Simulation summary

- LaAlGeO5 (C2/c): r²SCAN (remark: has imaginary modes) most imaginary phonon frequency -11 cm-1, highest phonon frequency 847 cm-1, highest longitudinal phonon frequency at gamma 847 cm-1
- monoclinic RbCr(C₂O₄)₂·2H₂O (C2/m): r²SCAN+U vibrational free energy (50 K) 147 meV/atom, vibrational free energy (100 K) 145 meV/atom, vibrational free energy (200 K) 136 meV/atom, vibrational free energy (298 K) 123 meV/atom, vibrational free energy (600 K) 54 meV/atom, vibrational free energy (1000 K) -82 meV/atom
- tetragonal Cu₂Rb₂S₄Ti (P4₂/mcm), at T = 600 K: r²SCAN median free path (heat carriers) 8.8 nm, median speed (heat carriers) 2.1 km/s, median lifetime (heat carriers) 4.4 ps
- SrCuScSe2S (Cmcm): r²SCAN static dielectric constant 18.0
- monoclinic Fe₅O₁₂Si₃ (Cc): r²SCAN+U and HSE06 static dielectric constant 18.2
- monoclinic KGW (KGdW₂O₈) (C2/c): r²SCAN and HSE06 electronic permittivity 3.86, ionic permittivity 8.88, refractive index 1.96, birefringence 0.056, reflectance below the gap 0.106, electronic polarisability 18.8 Å³ per formula unit [observed: refractive index = 2.02 (at 800 nm)]
- L10 CuNi: r²SCAN thermal pressure at 300 K (a) 7.1 MPa/K, thermal pressure at 300 K (b) 7.1 MPa/K, thermal pressure at 300 K (c) 7.4 MPa/K
- rhombohedral AuF₆Rb (R3̄), p-type carriers: HSE06 with spin–orbit coupling (remark: The holes are so heavy that they may hop rather than move in bands, which the calculation assumes) Seebeck coefficient at 900 K (doping 1e+18 per cm³) 857 μV/K, Seebeck coefficient at 900 K (doping 1e+19 per cm³) 658 μV/K, Seebeck coefficient at 900 K (doping 1e+20 per cm³) 460 μV/K, Seebeck coefficient at 900 K (doping 1e+21 per cm³) 257 μV/K